Relaxed structures from a DFT study of these cases:
- an O vacancy with added Cl near the interface of orthorhombic HfO2(100) on amorphous SiO2
- an O vacancy near the interface of orthorhombic HfO2(100) on amorphous SiO2

They can include metastable forms and reference structures, such as a clean host or a free molecule. Learned potentials proposed many of the starting structures, and made any amorphous part.

A periodic cell (ClHf50O173Si37, charge +3), relaxed in r2SCAN:
261
Lattice="11.2608 0 0 0.0512 11.2991 0 0 0 25.829" pbc="T T T"
O 9.628 7.977 0.002
O 11.154 10.238 0.028
O 6.706 1.069 0.121
O 2.854 6.024 0.179
O 4.924 7.648 0.196
O 9.266 1.889 0.296
O 0.311 6.747 0.338
O 7.224 8.833 0.263
O 4.843 4.12 0.437
O 2.446 10.916 0.397
Hf 2.421 1.834 0.927
Hf 9.075 4.094 0.923
Hf 1.074 4.938 0.913
Hf 3.536 9.273 1.043
Hf 4.615 5.876 1.246
Hf 11.247 8.576 1.158
Hf 6.803 10.682 1.224
Hf 5.887 2.767 1.334
Hf 10.429 0.601 1.417
Hf 8.192 7.371 1.384
O 8.757 10.68 1.748
O 4.23 1.571 1.794
O 10.867 3.666 1.839
O 6.548 6.16 1.868
O 1.843 8.408 1.892
O 7.684 3.298 2.41
O 2.03 3.38 2.439
O 5.333 10.045 2.397
O 0.952 1.075 2.467
O 9.901 7.882 2.539
O 8.864 5.564 2.565
O 4.159 7.87 2.618
O 6.486 0.995 2.708
O 3.272 5.553 2.672
O 11.005 10.173 2.666
O 0.741 6.073 2.953
O 7.488 8.589 3.005
O 9.778 1.59 3.128
O 5.312 3.916 3.065
O 3.024 10.65 3.052
Hf 4.606 0.492 3.575
Hf 0.277 2.814 3.583
Hf 7.032 5.063 3.602
Hf 2.42 7.274 3.567
Hf 9.24 9.638 3.672
Hf 5.629 8.54 3.919
Hf 7.931 1.781 3.981
Hf 3.428 4.023 3.981
Hf 10.272 6.255 3.972
Hf 1.263 10.818 3.958
O 3.474 1.916 4.485
O 10.305 4.184 4.521
O 5.804 6.467 4.473
O 1.248 8.717 4.495
O 8.063 11.022 4.524
O 7.286 3.522 5.047
O 9.537 8.046 5.027
O 5.043 10.29 5.016
O 0.505 1.266 5.06
O 2.736 5.777 5.108
O 1.668 3.509 5.212
O 8.428 5.776 5.182
O 3.923 8.027 5.218
O 10.664 10.314 5.244
O 6.138 1.263 5.285
O 4.655 4.213 5.724
O 0.15 6.463 5.736
O 6.911 8.76 5.684
O 9.118 1.973 5.781
O 2.423 11.006 5.753
Hf 2.297 1.763 6.244
Hf 9.084 4.037 6.226
Hf 4.565 6.293 6.203
Hf 0.087 8.562 6.207
Hf 6.83 10.817 6.225
Hf 8.082 7.363 6.518
Hf 10.334 0.586 6.58
Hf 5.849 2.836 6.589
Hf 1.364 5.08 6.608
Hf 3.632 9.602 6.562
O 6.395 6.173 7.101
O 1.927 8.428 7.098
O 4.11 1.717 7.201
O 10.887 3.916 7.194
O 8.647 10.737 7.158
O 9.858 7.896 7.601
O 5.389 10.166 7.635
O 0.833 1.101 7.679
O 7.619 3.4 7.692
O 3.17 5.582 7.665
O 8.756 5.618 7.796
O 4.283 7.904 7.827
O 11.039 10.125 7.797
O 6.511 1.104 7.915
O 1.988 3.332 7.89
O 7.495 8.471 8.329
O 5.288 3.887 8.413
O 0.782 6.2 8.356
O 3.049 10.717 8.382
O 9.732 1.689 8.471
Hf 2.525 7.366 8.791
Hf 9.213 9.616 8.782
Hf 4.726 0.566 8.878
Hf 0.175 2.817 8.897
Hf 6.927 5.192 8.851
Hf 10.16 6.337 9.094
Hf 7.842 1.953 9.248
Hf 3.47 3.981 9.21
Hf 5.678 8.628 9.246
Hf 1.209 10.802 9.162
O 1.286 8.722 9.631
O 5.65 6.528 9.691
O 10.37 4.313 9.873
O 8.28 11.202 9.933
O 3.521 1.869 9.958
O 2.736 5.746 10.183
O 9.57 8.051 10.171
O 5.115 10.379 10.235
O 0.514 1.206 10.324
O 10.67 10.236 10.313
O 7.264 3.707 10.375
O 8.385 5.917 10.361
O 1.653 3.444 10.509
O 6.166 1.415 10.562
O 3.849 8.098 10.559
O 6.963 8.896 10.931
O 4.592 4.23 11.035
O 11.286 6.492 11.012
O 9.053 2.23 11.114
O 2.296 10.832 11.14
Hf 0.158 8.513 11.29
Hf 9.684 0.387 11.361
Hf 4.455 6.312 11.422
Hf 2.265 1.561 11.462
Hf 9.02 4.272 11.474
Hf 1.288 5.105 11.545
Hf 6.629 10.893 11.642
Hf 8.186 7.534 11.777
Hf 5.96 3.023 12.042
O 6.377 6.299 12.133
Hf 3.343 9.417 12.267
O 1.733 8.275 12.36
O 10.879 3.957 12.507
O 8.397 10.977 12.534
O 2.733 5.884 12.755
O 9.86 8.418 12.765
O 10.931 10.504 12.931
O 3.481 1.097 12.972
O 8.839 5.837 12.954
O 6.09 1.24 13.076
O 5.117 10.355 13.052
O 7.55 3.802 13.163
O 4.586 7.597 13.194
O 1.928 3.358 13.262
Cl 0.131 0.742 13.438
O 4.651 3.45 13.523
O 7.273 8.223 13.501
Si 6.106 7.149 13.566
Si 4.785 0.523 13.775
Si 0.429 3.869 13.898
Si 7.888 5.138 14.118
Si 10.217 9.319 14.054
O 0.737 5.434 14.238
O 2.732 9.853 14.154
Si 3.298 3.49 14.338
Si 2.291 6.054 14.354
O 6.542 5.951 14.606
O 0.289 8.83 14.749
O 11.202 2.751 14.89
O 3.137 4.915 15.095
O 2.39 7.411 15.148
O 9.119 9.671 15.148
Si 1.868 8.951 15.156
O 4.773 0.688 15.39
O 2.891 2.369 15.427
O 8.83 4.985 15.416
O 0.428 0.372 16.087
Si 11.101 1.854 16.277
Si 4.114 1.845 16.368
O 9.518 7.398 16.364
O 9.522 1.72 16.537
O 5.044 3.183 16.493
Si 9.416 5.816 16.71
Si 9.174 8.97 16.656
O 1.796 9.515 16.675
O 10.811 5.071 17.078
O 7.48 3.179 17.243
Si 0.606 10.478 17.208
O 0.614 2.713 17.383
O 7.753 9.143 17.426
O 10.437 9.697 17.381
Si 6.013 3.645 17.715
Si 8.658 2.257 17.806
O 3.665 1.418 17.858
O 8.574 5.651 18.046
O 6.051 5.217 18.124
Si 11.056 3.878 18.175
O 8.014 1.003 18.573
O 0.987 11.247 18.564
O 9.686 3.161 18.689
Si 7.03 8.942 18.907
O 5.557 2.784 18.997
Si 7.297 5.854 18.992
O 5.416 9.084 19.159
Si 4.253 1.887 19.328
O 7.283 7.416 19.328
O 0.692 4.365 19.378
O 1.279 6.943 19.708
O 9.98 0.04 19.944
Si 8.398 0.162 19.902
O 7.754 10.009 19.876
Si 0.304 10.948 20.006
O 4.735 0.584 20.12
O 0.439 9.366 20.178
O 3.285 2.707 20.354
O 7.474 5.065 20.38
Si 1.185 5.481 20.401
O 3.027 8.832 20.398
Si 1.521 8.271 20.61
Si 4.639 8.829 20.587
O 2.65 5.149 20.954
O 0.943 0.506 21.159
O 7.961 1.005 21.179
O 5.098 4.371 21.161
O 5.106 7.453 21.309
Si 3.586 3.935 21.41
Si 4.7 0.215 21.703
Si 6.59 4.649 21.67
O 0.173 5.538 21.663
O 5.067 9.943 21.687
O 1.12 7.932 22.148
O 3.265 0.483 22.333
O 7.231 3.316 22.293
Si 7.242 1.717 22.399
O 5.756 1.103 22.541
Si 1.698 0.698 22.552
O 6.484 5.817 22.788
Si 0.445 6.618 22.837
Si 5.424 7.041 22.844
O 3.422 3.681 23.012
O 1.409 2.168 23.164
O 4.059 6.688 23.632
O 8.112 1.406 23.739
O 10.335 6.772 23.667
O 6.139 8.242 23.695
O 1.26 10.897 23.651
O 1.58 6.164 23.884
Si 2.557 2.862 24.108
Si 2.795 6.941 24.636
O 3.349 1.744 24.954
O 2.61 8.47 25.148
Si 7.908 1.91 25.229
Si 10.125 6.424 25.241
Si 5.859 8.683 25.199
Si 1.15 11.071 25.229
O 1.903 3.575 25.478
O 10.626 4.763 25.486
O 7.411 3.408 25.606
O 5.185 10.104 25.607
O 0.597 1.24 25.768
O 8.588 5.874 25.798

A periodic cell (ClHf50O173Si37, net moment 1 μB), relaxed in r2SCAN:
261
Lattice="11.2608 0 0 0.0512 11.2991 0 0 0 25.829" pbc="T T T"
O 9.63 7.972 0.01
O 11.159 10.219 0.016
O 6.712 1.057 0.09
O 2.859 6.017 0.138
O 9.27 1.865 0.239
O 4.913 7.643 0.203
O 0.325 6.752 0.323
O 7.221 8.832 0.277
O 4.862 4.132 0.399
O 2.443 10.922 0.386
Hf 2.407 1.827 0.936
Hf 9.07 4.089 0.913
Hf 1.081 4.944 0.939
Hf 3.537 9.304 1.108
Hf 11.251 8.571 1.174
Hf 6.808 10.69 1.238
Hf 5.882 2.769 1.315
Hf 4.61 5.868 1.257
Hf 10.422 0.598 1.412
Hf 8.193 7.364 1.401
O 8.757 10.679 1.733
O 4.232 1.57 1.77
O 10.862 3.654 1.81
O 6.545 6.165 1.855
O 1.846 8.401 1.894
O 0.95 1.066 2.44
O 7.675 3.294 2.378
O 2.018 3.372 2.416
O 5.337 10.029 2.398
O 9.904 7.876 2.547
O 3.224 5.54 2.637
O 8.857 5.562 2.553
O 4.152 7.859 2.638
O 6.474 0.997 2.691
O 10.997 10.173 2.656
O 0.725 6.065 2.934
O 5.299 3.945 3.017
O 7.492 8.581 3.005
O 3.026 10.642 3.005
O 9.766 1.593 3.095
Hf 4.612 0.487 3.59
Hf 0.267 2.813 3.589
Hf 7.032 5.064 3.614
Hf 2.418 7.267 3.601
Hf 9.246 9.629 3.7
Hf 7.927 1.777 3.992
Hf 3.427 4.026 3.988
Hf 10.267 6.247 3.997
Hf 5.638 8.525 3.951
Hf 1.264 10.809 3.963
O 3.476 1.924 4.441
O 10.29 4.18 4.493
O 5.799 6.456 4.46
O 1.249 8.719 4.489
O 8.058 11.018 4.506
O 0.503 1.257 5.012
O 7.273 3.519 5.024
O 9.529 8.044 5.041
O 5.04 10.283 5.005
O 2.742 5.767 5.09
O 1.664 3.506 5.178
O 8.433 5.771 5.187
O 3.925 8.014 5.229
O 10.672 10.308 5.229
O 6.142 1.256 5.272
O 9.117 1.972 5.746
O 4.654 4.203 5.703
O 0.168 6.469 5.708
O 6.912 8.747 5.683
O 2.443 11.005 5.709
Hf 2.291 1.765 6.248
Hf 4.559 6.286 6.247
Hf 0.077 8.566 6.245
Hf 9.068 4.033 6.259
Hf 6.819 10.814 6.255
Hf 10.324 0.583 6.592
Hf 5.842 2.824 6.62
Hf 1.361 5.074 6.623
Hf 8.09 7.358 6.575
Hf 3.625 9.6 6.593
O 10.889 3.911 7.14
O 6.402 6.156 7.091
O 1.916 8.44 7.104
O 8.643 10.721 7.141
O 4.115 1.69 7.158
O 0.829 1.097 7.598
O 3.153 5.588 7.65
O 9.875 7.879 7.626
O 5.389 10.154 7.623
O 7.616 3.378 7.684
O 1.995 3.325 7.844
O 8.754 5.617 7.818
O 4.262 7.89 7.827
O 11.028 10.129 7.781
O 6.501 1.098 7.914
O 0.765 6.175 8.332
O 7.499 8.469 8.324
O 9.723 1.668 8.412
O 5.263 3.89 8.389
O 3.053 10.726 8.352
Hf 2.492 7.357 8.847
Hf 9.216 9.632 8.824
Hf 4.708 0.594 8.921
Hf 0.178 2.808 8.887
Hf 6.936 5.151 8.878
Hf 10.182 6.318 9.184
Hf 1.226 10.784 9.188
Hf 7.88 1.871 9.308
Hf 3.444 3.97 9.256
Hf 5.674 8.612 9.254
O 1.236 8.702 9.647
O 5.666 6.513 9.659
O 10.247 4.241 9.818
O 3.494 1.921 9.924
O 8.241 11.153 9.932
O 0.585 1.211 10.164
O 2.736 5.736 10.191
O 9.547 8.06 10.212
O 5.106 10.364 10.207
O 10.658 10.27 10.28
O 1.552 3.497 10.433
O 7.248 3.652 10.37
O 8.377 5.88 10.4
O 6.124 1.38 10.544
O 3.843 8.107 10.504
O 6.927 8.837 10.944
O 4.6 4.228 11.031
O 0.069 6.446 10.996
O 2.284 10.834 11.106
O 9.038 2.131 11.151
Hf 4.436 6.331 11.393
Hf 0.106 8.546 11.389
Hf 2.181 1.648 11.531
Hf 8.996 4.188 11.493
Hf 9.813 0.287 11.588
Hf 6.647 10.853 11.612
Hf 1.306 5.036 11.723
Hf 8.176 7.47 11.824
Hf 5.919 2.982 12.064
O 6.338 6.28 12.129
O 1.768 8.246 12.332
Hf 3.301 9.468 12.264
O 10.802 4.107 12.545
O 8.373 10.855 12.539
O 2.853 5.939 12.742
O 10.863 10.113 12.792
O 3.556 1.045 12.889
O 2.241 3.383 12.885
O 9.874 7.964 12.883
Cl 0.219 1.341 13.049
O 8.701 5.728 13.014
O 6.148 1.188 13.064
O 4.569 7.662 13.144
O 5.145 10.312 13.053
O 7.48 3.711 13.228
Si 6.045 7.147 13.546
O 7.252 8.168 13.537
O 4.753 3.433 13.609
Si 4.823 0.493 13.74
Si 10.258 9.144 13.948
O 0.791 5.67 13.971
Si 3.255 3.494 14.176
Si 10.943 4.442 14.172
Si 7.717 5.081 14.16
O 2.701 9.869 14.155
Si 2.355 6.124 14.311
O 6.359 5.914 14.585
O 0.281 8.696 14.808
O 0.257 3.155 14.951
O 3.052 4.883 15.031
O 9.124 9.545 15.028
O 2.48 7.444 15.19
Si 1.845 8.959 15.155
O 2.917 2.384 15.328
O 4.797 0.695 15.363
O 8.517 5.043 15.58
O 0.46 0.509 15.937
Si 11.264 2.051 16.111
Si 4.116 1.883 16.284
O 9.651 1.964 16.37
O 5.091 3.18 16.512
O 9.482 7.395 16.486
Si 9.154 8.996 16.563
O 1.737 9.623 16.652
Si 9.335 5.814 16.77
O 10.757 5.049 17.017
Si 0.53 10.627 17.074
O 7.518 3.089 17.325
O 10.365 9.831 17.271
O 0.718 2.746 17.389
O 7.725 9.195 17.35
Si 8.81 2.244 17.725
Si 6.054 3.583 17.745
O 3.64 1.463 17.793
Si 11.108 3.883 18.132
O 6.107 5.155 18.174
O 8.651 5.593 18.194
O 8.339 0.88 18.441
O 0.731 0.121 18.467
O 9.776 3.126 18.693
Si 7.038 8.966 18.828
O 5.565 2.72 19.022
Si 7.319 5.853 19.035
O 5.426 9.088 19.13
O 7.289 7.437 19.244
Si 4.208 1.875 19.276
O 0.706 4.433 19.341
O 1.37 6.956 19.692
O 7.749 10.028 19.82
Si 8.467 0.145 19.873
O 0.595 9.398 19.965
Si 0.33 10.973 19.95
O 4.601 0.536 20.069
O 10.046 11.214 20.242
O 3.284 2.714 20.339
Si 1.209 5.508 20.389
O 7.47 5.166 20.477
O 3.1 8.819 20.473
Si 1.571 8.3 20.57
Si 4.713 8.835 20.586
O 7.892 1.102 21.025
O 2.655 5.142 20.972
O 1.072 0.475 21.088
O 5.105 4.365 21.177
O 5.207 7.468 21.311
Si 3.59 3.923 21.412
O 0.177 5.598 21.633
Si 4.695 0.216 21.658
Si 6.578 4.675 21.723
O 5.166 9.967 21.659
O 1.021 8.026 22.079
Si 7.241 1.744 22.329
O 7.257 3.347 22.309
O 3.298 0.419 22.387
O 5.739 1.168 22.438
Si 1.726 0.67 22.535
Si 0.422 6.691 22.806
O 6.445 5.807 22.872
Si 5.433 7.071 22.87
O 3.422 3.671 23.012
O 1.43 2.149 23.126
O 4.037 6.759 23.601
O 1.238 10.892 23.632
O 8.084 1.378 23.678
O 10.321 6.792 23.659
O 6.148 8.266 23.72
O 1.581 6.262 23.829
Si 2.549 2.852 24.11
Si 2.79 6.988 24.641
O 3.344 1.738 24.948
Si 7.908 1.893 25.184
Si 10.131 6.426 25.242
O 2.608 8.505 25.165
Si 5.849 8.688 25.231
Si 1.148 11.061 25.22
O 1.889 3.574 25.464
O 10.633 4.773 25.475
O 7.422 3.394 25.559
O 5.178 10.109 25.625
O 0.591 1.232 25.741
O 8.589 5.872 25.787

A periodic cell (ClHf50O173Si37, charge -1), relaxed in r2SCAN:
261
Lattice="11.2608 0 0 0.0512 11.2991 0 0 0 25.829" pbc="T T T"
O 9.616 7.975 0.017
O 6.709 1.054 0.069
O 2.858 6.028 0.12
O 9.265 1.875 0.246
O 4.911 7.638 0.214
O 0.321 6.759 0.316
O 7.209 8.836 0.272
O 4.846 4.13 0.369
O 2.447 10.929 0.407
Hf 2.389 1.824 0.938
Hf 9.06 4.096 0.915
Hf 1.079 4.954 0.949
Hf 3.532 9.312 1.145
Hf 11.235 8.569 1.179
Hf 6.791 10.694 1.237
Hf 5.857 2.768 1.299
Hf 4.591 5.851 1.259
Hf 10.412 0.582 1.398
Hf 8.169 7.362 1.398
O 8.742 10.666 1.713
O 4.213 1.566 1.765
O 10.854 3.658 1.796
O 6.527 6.156 1.841
O 1.832 8.393 1.887
O 0.932 1.049 2.424
O 7.647 3.286 2.359
O 1.991 3.352 2.409
O 5.326 10.01 2.404
O 8.832 5.554 2.539
O 9.88 7.865 2.544
O 3.162 5.521 2.598
O 10.974 10.162 2.646
O 6.449 0.989 2.665
O 4.124 7.839 2.661
O 0.69 6.065 2.922
O 5.259 3.963 2.976
O 7.466 8.556 3.008
O 3.012 10.622 2.998
O 9.744 1.584 3.063
Hf 4.601 0.472 3.598
Hf 0.235 2.795 3.58
Hf 7.004 5.054 3.603
Hf 2.382 7.246 3.603
Hf 9.221 9.608 3.7
Hf 7.903 1.758 3.971
Hf 3.39 4.009 3.967
Hf 10.229 6.234 3.994
Hf 5.615 8.501 3.97
Hf 1.248 10.784 3.96
O 3.452 1.908 4.423
O 10.252 4.167 4.459
O 5.765 6.43 4.453
O 1.226 8.695 4.482
O 8.024 10.998 4.486
O 0.476 1.227 4.984
O 7.232 3.494 4.981
O 9.49 8.02 5.036
O 5.001 10.255 5.005
O 2.706 5.741 5.066
O 6.099 1.229 5.23
O 1.632 3.481 5.153
O 8.39 5.753 5.174
O 10.648 10.269 5.209
O 3.912 7.979 5.278
O 9.093 1.946 5.692
O 4.622 4.188 5.669
O 0.138 6.446 5.691
O 6.881 8.724 5.684
O 2.423 10.971 5.698
Hf 2.259 1.738 6.242
Hf 9.024 4.006 6.24
Hf 11.297 8.534 6.247
Hf 4.513 6.242 6.26
Hf 6.766 10.789 6.255
Hf 10.28 0.548 6.564
Hf 5.796 2.795 6.594
Hf 1.32 5.038 6.608
Hf 8.042 7.332 6.586
Hf 3.581 9.566 6.634
O 4.08 1.654 7.139
O 10.859 3.881 7.083
O 6.34 6.163 7.099
O 1.864 8.412 7.11
O 8.596 10.674 7.122
O 0.796 1.045 7.554
O 7.567 3.332 7.601
O 3.101 5.558 7.635
O 9.825 7.839 7.614
O 5.351 10.11 7.627
O 1.958 3.29 7.817
O 8.703 5.577 7.786
O 10.968 10.086 7.769
O 6.456 1.051 7.856
O 4.169 7.877 7.955
O 9.697 1.632 8.301
O 5.206 3.88 8.334
O 0.721 6.151 8.309
O 3.008 10.718 8.344
O 7.435 8.416 8.361
Hf 9.157 9.581 8.83
Hf 4.685 0.553 8.911
Hf 0.134 2.783 8.856
Hf 6.882 5.12 8.875
Hf 2.397 7.283 8.885
Hf 1.165 10.758 9.146
Hf 7.87 1.796 9.237
Hf 10.116 6.281 9.185
Hf 3.416 3.959 9.273
Hf 5.621 8.526 9.361
O 10.284 4.247 9.742
O 1.223 8.681 9.672
O 5.645 6.468 9.753
O 3.487 1.885 9.926
O 8.178 11.06 9.919
O 0.563 1.194 10.113
O 7.238 3.551 10.187
O 2.727 5.719 10.213
O 9.481 8.021 10.21
O 5.02 10.326 10.22
O 8.333 5.82 10.348
O 10.615 10.241 10.285
O 1.535 3.461 10.388
O 6.123 1.31 10.498
O 9.169 2.044 10.898
O 3.941 8.066 10.853
O 4.569 4.181 10.995
O 0.042 6.448 10.978
O 6.864 8.778 11.048
O 2.177 10.837 11.03
Hf 8.91 4.068 11.442
Hf 11.276 8.529 11.405
Hf 2.129 1.623 11.488
Hf 9.755 0.25 11.593
Hf 4.436 6.188 11.604
Hf 6.577 10.809 11.62
Hf 1.181 4.972 11.691
Hf 8.076 7.341 11.849
Hf 5.941 2.908 12.025
O 6.42 5.884 12.163
Hf 3.182 9.588 12.223
O 1.675 8.351 12.357
O 10.766 3.955 12.48
O 8.284 10.916 12.568
O 2.611 5.998 12.701
O 2.246 3.318 12.827
O 7.663 3.302 12.779
O 10.736 10.077 12.839
O 3.406 0.775 12.881
O 8.867 5.64 12.877
O 9.77 7.942 12.885
O 5.975 1.084 13.011
Cl 0.195 1.275 13.052
O 5.104 10.148 13.082
O 4.738 3.407 13.565
Si 4.721 0.342 13.744
O 4.699 6.691 13.672
O 7.216 7.714 13.651
Si 6.27 6.422 13.756
O 0.602 5.587 13.981
Si 10.166 9.076 13.99
Si 3.24 3.466 14.129
Si 10.765 4.318 14.101
O 2.697 9.784 14.21
Si 2.192 6.066 14.301
Si 8.648 5.252 14.455
O 7.014 5.303 14.721
O 0.207 8.67 14.832
O 0.258 3.189 14.947
O 2.925 4.822 14.977
O 9.07 9.401 15.139
O 2.312 7.357 15.227
Si 1.777 8.903 15.171
O 2.947 2.355 15.291
O 4.773 0.626 15.358
O 9.192 6.329 15.557
O 0.723 0.676 15.962
Si 0.101 2.144 16.15
Si 4.161 1.881 16.236
O 9.76 1.96 16.427
O 5.154 3.174 16.419
O 1.668 9.608 16.659
Si 9.245 9.274 16.755
Si 9.723 6.344 17.073
Si 0.65 10.795 17.073
O 7.62 3.253 17.175
O 10.333 10.387 17.208
O 10.99 5.34 17.277
O 9.93 7.914 17.347
O 0.78 2.905 17.405
O 7.742 9.413 17.413
Si 6.125 3.672 17.61
Si 8.852 2.368 17.7
O 3.716 1.519 17.772
O 6.151 5.248 18.055
O 8.688 5.731 18.127
Si 11.192 4.007 18.213
O 0.962 0.181 18.503
O 8.249 1.078 18.462
O 9.805 3.274 18.662
O 5.653 2.837 18.924
Si 7.335 5.959 18.944
Si 7.033 9.099 18.858
Si 4.31 1.98 19.227
O 7.263 7.542 19.192
O 5.419 9.208 19.158
O 0.783 4.368 19.501
O 1.385 6.97 19.719
Si 8.483 0.272 19.842
O 0.547 9.425 19.926
O 7.748 10.156 19.864
Si 0.378 11.021 19.913
O 4.736 0.664 20.049
O 10.039 0.042 20.056
O 3.359 2.804 20.283
O 7.468 5.249 20.385
Si 1.258 5.535 20.459
O 3.065 8.901 20.467
Si 1.54 8.35 20.556
Si 4.681 8.93 20.595
O 2.711 5.213 21.047
O 1.047 0.462 21.133
O 8.002 1.193 21.059
O 5.152 4.401 21.188
O 5.173 7.557 21.308
Si 3.637 3.962 21.418
Si 4.741 0.332 21.636
Si 6.633 4.758 21.67
O 0.193 5.645 21.669
O 5.13 10.061 21.67
O 0.982 8.098 22.068
O 3.328 0.575 22.321
Si 7.301 1.843 22.326
O 7.339 3.447 22.274
O 5.798 1.262 22.427
Si 1.749 0.711 22.542
O 6.498 5.904 22.805
Si 0.417 6.76 22.82
Si 5.435 7.125 22.851
O 3.448 3.659 23.008
O 1.415 2.18 23.136
O 4.061 6.759 23.601
O 1.331 10.901 23.637
O 8.117 1.45 23.676
O 10.314 6.832 23.668
O 6.124 8.321 23.718
O 1.592 6.337 23.817
Si 2.554 2.867 24.113
Si 2.814 7.017 24.642
O 3.333 1.738 24.945
Si 7.906 1.909 25.192
Si 10.121 6.434 25.245
O 2.638 8.533 25.164
Si 5.828 8.697 25.242
Si 1.17 11.053 25.221
O 1.89 3.587 25.464
O 10.625 4.784 25.47
O 7.408 3.405 25.559
O 5.162 10.117 25.644
O 0.584 1.22 25.726
O 8.577 5.876 25.776
O 11.177 10.2 25.82
